{"formula": "Al3 Cu2", "sg": "P3̄m1", "case": "free-standing 0.62 nm diameter [10-10] nanowire, 15 atoms per unit cell, composition Al₉Cu₆", "xc": "PBEsol on rescaled r2SCAN geometries", "remark": "not checked against measurements; run without spin, though it may be magnetic", "excess energy over the bulk crystal (0 K) [eV/atom]": 0.906, "excess energy per nominal surface area (0 K) [J/m²]": 1.56}
{"formula": "α-Al₂O₃", "sg": "R3̄c", "case": "Hf–Hf defect pair (Hf_Al–Hf_Al), charge -2, atom: Hf with 6 O at 2.02 to 2.29 Å, part of the defect", "xc": "r2SCAN", "Bader charge of Hf (ground state) [e]": 1.69}
{"formula": "copper on the indium site with added hydrogen near the interface of a-HfO₂ on a-In₂O₃", "case": "3.2 Å deep in a-In₂O₃, measured from interface 1", "xc": "HSE06", "remark": "one site in one model; its depth differs with its charge", "net spin moment (charge state +2) [μB]": 1, "largest Hirshfeld spin of one atom, on Cu (charge state +2) [μB]": 0.70}
{"formula": "one C atom replacing Si in the vicinity of the SiO₂/4H-SiC(112̄0) interface", "case": "2.0 Å into the amorphous SiO2 from interface 2, at a site bonded to 1 C + 3 O, Fermi level at the VBM of 4H-SiC, against graphite and Si", "xc": "HISS", "remark": "one site in one model; not checked against measurements", "formation energy (charge +1) [eV]": 5.32, "formation energy (charge 0) [eV]": 6.86}